- IrPtTe6 (space group R-3): r2SCAN-L density of electronic states g(E) within roughly 0.2 eV on either side of the Fermi level 0.402 states/eV per atom
- CaYTeSe (space group R3m), (11-20) surface, 4.2 Å film: LDA density of electronic states g(E) within roughly 0.2 eV on either side of the Fermi level 0.923 states/eV per atom
- NiPtSi (001) (space group P4/nmm, tetragonal), t<sub>film</sub> = 12.0 Å: LDA density of electronic states g(E) within roughly 0.2 eV on either side of the Fermi level 0.271 states/eV per atom
- YPtAg (space group Cmcm), (010) surface, 19.0 Å film: LDA (VWN) density of electronic states g(E) within roughly 0.2 eV on either side of the Fermi level 0.440 states/eV per atom
- Mg2CuAl (space group P63/mmc), (11-20) surface, 10.9 Å film: vdW-DF density of electronic states g(E) within roughly 0.2 eV on either side of the Fermi level 0.340 states/eV per atom
- PdCrO4 (space group I41md), (100) surface, 9.5 Å film: optB88-vdW density of electronic states g(E) within roughly 0.2 eV on either side of the Fermi level 0.426 states/eV per atom, degree of spin polarisation around E<sub>F</sub> 40.90 %, largest single-site spin moment (m<sub>max</sub>) 1.696 μB
- Hf2TaRu (space group P4/mmm), (110) surface, 9.1 Å film: HSE06 density of electronic states g(E) within roughly 0.2 eV on either side of the Fermi level 0.658 states/eV per atom
- AgPd<sub>2</sub>Sn (110) (space group Fm-3m, cubic), t<sub>film</sub> = 4.5 Å: HSE12 density of electronic states g(E) within roughly 0.2 eV on either side of the Fermi level 0.318 states/eV per atom
- CaGaSiZn<sub>2</sub> (100) (space group I-4m2, tetragonal), t<sub>film</sub> = 8.0 Å: r2SCAN (remark: doubtful) density of electronic states g(E) within roughly 0.2 eV on either side of the Fermi level 0.277 states/eV per atom
- NTaW (space group P31m, trigonal): r2SCAN density of electronic states g(E) within roughly 0.2 eV on either side of the Fermi level 0.447 states/eV per atom
- AgPdSr<sub>2</sub> (110) (space group Fm-3m, cubic), t<sub>film</sub> = 5.3 Å: HSE06 (remark: doubtful) density of electronic states g(E) within roughly 0.2 eV on either side of the Fermi level 0.475 states/eV per atom
- Au<sub>9</sub>Sn (100) (space group C2/m, monoclinic), t<sub>film</sub> = 4.7 Å: HSE06 density of electronic states g(E) within roughly 0.2 eV on either side of the Fermi level 0.234 states/eV per atom
- Co, (0001) film, about 10 Å thick, with Fe for the outermost Co: HISS density of electronic states g(E) within roughly 0.2 eV on either side of the Fermi level 0.278 states/eV per atom, degree of spin polarisation around E<sub>F</sub> -25.38 %, largest single-site spin moment (m<sub>max</sub>) 3.135 μB
- AlGeSc, (100)-cut slab, ca. 8 Å thick, in the ordered crystal's own setting, outermost Al sites occupied by In: WC density of electronic states g(E) within roughly 0.2 eV on either side of the Fermi level 0.485 states/eV per atom
- Bi<sub>2</sub>SSc<sub>2</sub>Sr<sub>2</sub> (100) (space group I4/mmm, tetragonal), t<sub>film</sub> = 9.7 Å: LDA density of electronic states g(E) within roughly 0.2 eV on either side of the Fermi level 1.017 states/eV per atom
- AgMgZn<sub>2</sub> (100) (space group I-4m2, tetragonal), t<sub>film</sub> = 4.1 Å: PBEsol (remark: doubtful) density of electronic states g(E) within roughly 0.2 eV on either side of the Fermi level 0.331 states/eV per atom
- Ge<sub>2</sub>Ni<sub>2</sub>Zr (100) (space group I4/mmm, tetragonal), t<sub>film</sub> = 7.6 Å: HSE12s density of electronic states g(E) within roughly 0.2 eV on either side of the Fermi level 0.611 states/eV per atom
- CoNi<sub>4</sub> (space group I4/m, tetragonal): PBEsol+SOC density of electronic states g(E) within roughly 0.2 eV on either side of the Fermi level 1.350 states/eV per atom, largest single-site spin moment (m<sub>max</sub>) 1.724 μB, maximum on-site orbital magnetic moment (absolute value) 0.073 μB
- Ga<sub>4</sub>Ir<sub>5</sub>Nb (110) (space group P4/mmm, tetragonal), t<sub>film</sub> = 4.2 Å: PBEsol density of electronic states g(E) within roughly 0.2 eV on either side of the Fermi level 0.958 states/eV per atom
- Ag<sub>3</sub>Mg<sub>4</sub>Rh<sub>2</sub> (0001) (space group P-3m1, trigonal), t<sub>film</sub> = 8.4 Å: r2SCAN+rVV10 density of electronic states g(E) within roughly 0.2 eV on either side of the Fermi level 0.349 states/eV per atom
- Ir<sub>2</sub>RhTe<sub>6</sub> (space group C2/m, monoclinic): r2SCAN density of electronic states g(E) within roughly 0.2 eV on either side of the Fermi level 0.234 states/eV per atom
- MnPd<sub>4</sub> (110) (space group I4/m, tetragonal), t<sub>film</sub> = 8.6 Å: r2SCAN (remark: not the ground state) density of electronic states g(E) within roughly 0.2 eV on either side of the Fermi level 0.869 states/eV per atom, degree of spin polarisation around E<sub>F</sub> -32.21 %, largest single-site spin moment (m<sub>max</sub>) 4.323 μB
- C<sub>2</sub>Hf<sub>3</sub> (11-20) (space group R-3m, rhombohedral), t<sub>film</sub> = 6.5 Å: HSE06 density of electronic states g(E) within roughly 0.2 eV on either side of the Fermi level 0.416 states/eV per atom
- IrLa<sub>3</sub>, (100)-cut slab, ~11 Å thick, outermost La replaced by Ce: PBEsol density of electronic states g(E) within roughly 0.2 eV on either side of the Fermi level 2.010 states/eV per atom, degree of spin polarisation around E<sub>F</sub> 33.77 %, largest single-site spin moment (m<sub>max</sub>) 0.840 μB